Calculated properties

(110) ZnIn3N4 surface [P-43m]
functional: r²SCAN+rVV10
surface energy: 1.6 J/m²